First-principles data

Ni6O7 (nickel oxide) (P-1) by r2SCAN+U → mass per unit volume 6.22 g/cm^3, signed distance to the hull of all other phases (positive above) 56 meV atom⁻¹
TbPd2Ge2 (terbium palladium germanide) (I4/mmm) by r²SCAN → mass per unit volume 9.43 g/cm^3, signed distance to the hull of all other phases (positive above) -28 meV atom⁻¹, density of states at the Fermi level 0.46 per eV per atom
trirutile magnesium tantalate by r²SCAN → mass per unit volume 7.82 g/cm^3, signed distance to the hull of all other phases (positive above) -43 meV atom⁻¹, cohesive energy (E_coh) 6.96 eV atom⁻¹
L12 TaRh3 (Pm-3m) by r²SCAN → mass per unit volume 14.10 g/cm^3, signed distance to the hull of all other phases (positive above) -104 meV atom⁻¹, cohesive energy (E_coh) 6.69 eV atom⁻¹, density of states at the Fermi level 0.47 per eV per atom
Sc7CrV8O32 (scandium chromium vanadium oxide) (C2) by r²SCAN → mass per unit volume 4.29 g/cm^3, signed distance to the hull of all other phases (positive above) 48 meV atom⁻¹, cohesive energy (E_coh) 6.34 eV atom⁻¹
Hf5Si4 (P41212) by GGA-PBEsol → mass per unit volume 10.68 g/cm^3, signed distance to the hull of all other phases (positive above) 7 meV atom⁻¹, density of states at the Fermi level 0.54 per eV per atom
Au2TiAl (Fm-3m) by r2SCAN+rVV10 → mass per unit volume 11.94 g/cm^3, cohesive energy (E_coh) 4.53 eV atom⁻¹, density of states at the Fermi level 0.45 per eV per atom
β-K2SO4-type rubidium molybdate by r2SCAN+rVV10 → mass per unit volume 3.99 g/cm^3, signed distance to the hull of all other phases (positive above) 7 meV atom⁻¹, cohesive energy (E_coh) 5.01 eV atom⁻¹ [observed: density = 3.831 g/cm³ (II, orthorhombic, Pmcn setting, X-ray powder diffraction)]
Gd11BiAl20O48 (F222) by r²SCAN → mass per unit volume 6.05 g/cm^3, signed distance to the hull of all other phases (positive above) 5 meV atom⁻¹, cohesive energy (E_coh) 6.62 eV atom⁻¹
C15 ScAl2 by r²SCAN → mass per unit volume 3.05 g/cm^3, signed distance to the hull of all other phases (positive above) -51 meV atom⁻¹, cohesive energy (E_coh) 4.27 eV atom⁻¹, density of states at the Fermi level 0.57 per eV per atom [observed: density = 3.017 g/cm³ (X-ray density)]
Cu6NbO8 (copper niobium oxide) (I422) by r²SCAN → mass per unit volume 5.25 g/cm^3, signed distance to the hull of all other phases (positive above) 122 meV atom⁻¹, cohesive energy (E_coh) 4.62 eV atom⁻¹, density of states at the Fermi level 0.32 per eV per atom
intermetallic FeCo4Ni7 (P4/mmm) by r²SCAN → mass per unit volume 9.09 g/cm^3, signed distance to the hull of all other phases (positive above) 15 meV atom⁻¹, cohesive energy (E_coh) 4.72 eV atom⁻¹, density of states at the Fermi level 0.71 per eV per atom
PbBi2S4 (Pnma) by r2SCAN+rVV10 → mass per unit volume 7.15 g/cm^3, signed distance to the hull of all other phases (positive above) -3 meV atom⁻¹, cohesive energy (E_coh) 3.45 eV atom⁻¹ [observed: density = 7.04 g/cm³ (galenabismuthite, 298 K, specific gravity)]
AgCd2GaTe2S2 (Cm) by r2SCAN+rVV10 → mass per unit volume 5.18 g/cm^3, signed distance to the hull of all other phases (positive above) 147 meV atom⁻¹, cohesive energy (E_coh) 2.93 eV atom⁻¹
MgCd11Zn4Se16 (I-42m) by r2SCAN+rVV10 → mass per unit volume 5.43 g/cm^3, signed distance to the hull of all other phases (positive above) 11 meV atom⁻¹, cohesive energy (E_coh) 2.86 eV atom⁻¹
BaPtGe3 (barium platinum germanide) (I4mm) by r²SCAN → mass per unit volume 8.44 g/cm^3, signed distance to the hull of all other phases (positive above) -60 meV atom⁻¹, cohesive energy (E_coh) 4.55 eV atom⁻¹, density of states at the Fermi level 0.31 per eV per atom
intermetallic Pd32Be (Pm-3m), spin polarization neglected by r²SCAN → mass per unit volume 11.63 g/cm^3, cohesive energy (E_coh) 4.10 eV atom⁻¹, density of states at the Fermi level 2.082 per eV per atom
α-VIr (Cmmm) by r²SCAN → mass per unit volume 14.85 g/cm^3, signed distance to the hull of all other phases (positive above) -47 meV atom⁻¹, cohesive energy (E_coh) 6.50 eV atom⁻¹, density of states at the Fermi level 0.38 per eV per atom
LiCu3Si (Cmcm) by r²SCAN → mass per unit volume 6.50 g/cm^3, signed distance to the hull of all other phases (positive above) 32 meV atom⁻¹, cohesive energy (E_coh) 3.74 eV atom⁻¹, density of states at the Fermi level 0.23 per eV per atom
MnB2O4 (Pbcn) by r2SCAN+U → mass per unit volume 3.27 g/cm^3, signed distance to the hull of all other phases (positive above) 50 meV atom⁻¹
Rb3OI (P6_3/mmc) by r2SCAN+rVV10 → mass per unit volume 3.87 g/cm^3, signed distance to the hull of all other phases (positive above) -6 meV atom⁻¹, cohesive energy (E_coh) 2.75 eV atom⁻¹
CaFe2I8 (calcium iron iodide) (P-3m1) by r²SCAN → mass per unit volume 4.16 g/cm^3, signed distance to the hull of all other phases (positive above) 22 meV atom⁻¹, cohesive energy (E_coh) 2.68 eV atom⁻¹
ZrMoC2 (zirconium molybdenum carbide) (R-3m) by r²SCAN → mass per unit volume 7.57 g/cm^3, signed distance to the hull of all other phases (positive above) 166 meV atom⁻¹, cohesive energy (E_coh) 7.06 eV atom⁻¹, density of states at the Fermi level 0.46 per eV per atom
intermetallic Ta7Mo5 (Cmmm) by r²SCAN → mass per unit volume 14.29 g/cm^3, signed distance to the hull of all other phases (positive above) 59 meV atom⁻¹, cohesive energy (E_coh) 7.11 eV atom⁻¹, density of states at the Fermi level 0.77 per eV per atom
BaMg2O3 (barium magnesium oxide) (Immm) by r2SCAN+rVV10 → mass per unit volume 4.94 g/cm^3, signed distance to the hull of all other phases (positive above) 45 meV atom⁻¹, cohesive energy (E_coh) 5.32 eV atom⁻¹
cadmium phosphorus triselenide (C2/m) by r2SCAN+rVV10 → mass per unit volume 5.01 g/cm^3, signed distance to the hull of all other phases (positive above) -86 meV atom⁻¹, cohesive energy (E_coh) 3.01 eV atom⁻¹ [observed: Cd2P2Se6 (rhombohedral, R-3): density = 5.12 g/cm³ (experimental)]
KGaTe2 (potassium gallium telluride) (I-42d) by r²SCAN → mass per unit volume 4.15 g/cm^3, signed distance to the hull of all other phases (positive above) 34 meV atom⁻¹, cohesive energy (E_coh) 2.87 eV atom⁻¹
La2HgO4 (C2/m) by r²SCAN → mass per unit volume 7.27 g/cm^3, signed distance to the hull of all other phases (positive above) -76 meV atom⁻¹, cohesive energy (E_coh) 5.63 eV atom⁻¹
Ca3MnFe12Ti16O48 (Cm) by r2SCAN+U → mass per unit volume 4.72 g/cm^3, signed distance to the hull of all other phases (positive above) 41 meV atom⁻¹
Ba7PbCu24O32 (barium lead copper oxide) (Fmmm) by r2SCAN+U → mass per unit volume 5.62 g/cm^3, signed distance to the hull of all other phases (positive above) 22 meV atom⁻¹
shannonite (dilead oxycarbonate) by r2SCAN+rVV10 → mass per unit volume 7.69 g/cm^3, signed distance to the hull of all other phases (positive above) -15 meV atom⁻¹, cohesive energy (E_coh) 5.09 eV atom⁻¹
Sr3Ge2B6O16 (P-1) by r2SCAN+rVV10 → mass per unit volume 4.16 g/cm^3, signed distance to the hull of all other phases (positive above) -1 meV atom⁻¹, cohesive energy (E_coh) 6.31 eV atom⁻¹